DFT results

S grain-boundary diffusion in fcc Ir along the Σ5 (310)[001] symmetric tilt boundary
functional: RPBE
remark: the same calculation in r2SCAN missed its lab check
activation energy including any defect formation (along [001]): 1.23 eV
activation energy including any defect formation (along [1-30]): 1.20 eV
activation energy in the easiest direction minus the bulk's: -1.42 eV
activation energy in the easiest direction minus the bulk's, plus the segregation energy: -3.22 eV

N diffusion along the Σ3 (112)[1-10] symmetric tilt grain boundary in fcc Rh
functional: RPBE
remark: the same calculation in r2SCAN missed its lab check
activation energy including any defect formation (along [1-10]): 0.39 eV
activation energy including any defect formation (along [11-1]): 1.24 eV
activation energy in the easiest direction minus the bulk's: -0.74 eV
activation energy in the easiest direction minus the bulk's, plus the segregation energy: -1.39 eV

diffusion of W along a Σ9 (114)[1-10] symmetrical tilt grain boundary in body-centred cubic Mo
functional: GGA-PBEsol
remark: the same calculation in r2SCAN missed its lab check
activation energy including any defect formation (along [1-10]): 2.58 eV
activation energy including any defect formation (along [22-1]): 2.66 eV
activation energy in the easiest direction minus the bulk's: -1.89 eV
activation energy in the easiest direction minus the bulk's, plus the segregation energy: -1.90 eV